DFT results

compound & space group & system & theory & remark & surface formation energy [J m-2] \\
\hline
Au1 Cu1 La2 & Pmn2$_1$ & (100) slab, film thickness 9.3 Å & r²SCAN+rVV10 & - & 1.15 \\
YCuP & P-6m2 & (11-20) surface, 11.7 Å film & LDA & doubtful: it includes the strain energy of another functional's geometry & 1.81 \\
Br6 Cr1 Mg1 Rb1 & P312 & (11$\bar{2}$0) slab, film thickness 6.6 Å & GGA-PBEsol & - & 0.20 \\
beta-WP$_2$ & - & (100) slab, film thickness 4.7 Å & r²SCAN & - & 2.51 \\
Bi1 Cu1 F2 S1 & Cmcm & (100) slab, film thickness 7.7 Å & r²SCAN & - & 0.28 \\
Cs2GeSeTe & P21/m & (010) surface, 4.4 Å film & HSE & doubtful: it includes the strain energy of another functional's geometry & 0.10 \\
Nb1 Sb1 Ti2 & P4/mmm & (110) slab, film thickness 12.2 Å & MACE-MPA-0 (machine-learned potential) & - & 1.31 \\
L12 Pt$_3$Ag & - & (311) slab, film thickness 3.6 Å & r²SCAN+SOC & - & 1.71 \\
Mg1 Sc1 Zr1 & I4mm & (100) slab, film thickness 8.0 Å & LDA & doubtful: it includes the strain energy of another functional's geometry & 1.69 \\
Co3 Ir4 Ru1 & P4/mmm & (110) slab, film thickness 5.6 Å & r²SCAN & doubtful & 2.82 \\
Mg1 Sc5 Se6 & C2/m & (010) slab, film thickness 5.7 Å & GGA-PBEsol & - & 1.00 \\
Au4 In2 Sb1 & R$\bar{3}$m & (10$\bar{1}$1) slab, film thickness 9.3 Å & r²SCAN & doubtful: the cells may differ in a second way, such as a distortion that only some of them made, so their differences needn't come from the stated change & 0.48 \\